DFT results

formula, case, theory, result
gaseous PH2(OtBu)⁺, "doublet, cation of: (tert-butoxy)phosphine", ωB97X-D3(BJ), P(center)–H(ligand) distance 1.407 Å; P–O interatomic distance 1.539 Å; hydrogen–phosphorus–hydrogen angle 109 degrees; θ_min(H–P–O) 106 degrees; largest hydrogen–phosphorus–oxygen bond angle 113 degrees
gaseous PH2(hmds), hmds: bis(trimethylsilyl)amido, PBE0-D3(BJ), "R(P-H), central atom-ligand 1.425 Å; R(P-N), central atom-ligand 1.715 Å; IAO partial charge of the central P atom 0.36 e; Bader partial charge on the P centre 1.74 e"
gaseous PH2(SMe), -, PBE0-D3(BJ), "R(P-H), central atom-ligand 1.423 Å; R(P-S), central atom-ligand 2.095 Å; IAO partial charge of the central P atom 0.14 e; Bader partial charge on the P centre 1.38 e"
gaseous PH(tBu)⁻, "singlet, anion of: (tert-butyl)hydridophosphorus", ωB97X-D3(BJ), P(center)–H(ligand) distance 1.435 Å; P(center)–C(ligand) distance 1.901 Å; angle C-P-H 95 degrees
gaseous PH2(tBu), -, PBE0-D3(BJ), "R(P-H), central atom-ligand 1.422 Å; R(P-C), central atom-ligand 1.873 Å; IAO partial charge of the central P atom 0.15 e; Bader partial charge on the P centre 1.43 e"
gaseous PH(NHMe)2⁺, "doublet, cation of: bis(methylamino)phosphine", ωB97X-D3(BJ), P(center)–H(ligand) distance 1.417 Å; shortest distance from the central phosphorus atom to a ligand nitrogen atom 1.619 Å; longest centre–ligand distance r_max(P–N) 1.630 Å; θ_min(H–P–N) 101 degrees; largest hydrogen–phosphorus–nitrogen bond angle 114 degrees; nitrogen–phosphorus–nitrogen angle 110 degrees
gaseous PH3, name: phosphine, ωB97X-D3(BJ), P(center)–H(ligand) distance 1.416 Å; hydrogen–phosphorus–hydrogen angle 94 degrees
gaseous PH2(CF3)⁺, "doublet, cation of: (trifluoromethyl)phosphine", ωB97X-D3(BJ), P(center)–H(ligand) distance 1.405 Å; P–C interatomic distance 1.916 Å; angle C-P-H 111 degrees; hydrogen–phosphorus–hydrogen angle 111 degrees
gaseous PH2(NEtMe)⁺, "doublet, cation of: (ethylmethylamino)phosphine", ωB97X-D3(BJ), P(center)–H(ligand) distance 1.410 Å; P–N interatomic distance 1.668 Å; hydrogen–phosphorus–hydrogen angle 104 degrees; angle H-P-N 102 degrees
gaseous PH2, -, PBE0-D3(BJ), "R(P-H), central atom-ligand 1.423 Å; IAO partial charge of the central P atom -0.02 e; Bader partial charge on the P centre 1.03 e"
gaseous PHBr⁻, "singlet, anion of: bromohydridophosphorus", ωB97X-D3(BJ), P–H interatomic distance 1.425 Å; P–Br interatomic distance 2.333 Å; angle Br-P-H 92 degrees
gaseous PHF, name: fluorohydridophosphorus, ωB97X-D3(BJ), P–H interatomic distance 1.427 Å; P–F interatomic distance 1.605 Å; angle F-P-H 96 degrees
gaseous PH2(SMe)⁺, "doublet, cation of: (methanethiolato)phosphine", ωB97X-D3(BJ), P(center)–H(ligand) distance 1.409 Å; P–S interatomic distance 2.019 Å; hydrogen–phosphorus–hydrogen angle 106 degrees; θ_min(H–P–S) 103 degrees; largest hydrogen–phosphorus–sulfur bond angle 107 degrees
gaseous PH(OH), name: hydrido(hydroxo)phosphorus, ωB97X-D3(BJ), P(center)–H(ligand) distance 1.420 Å; P–O interatomic distance 1.651 Å; angle H-P-O 94 degrees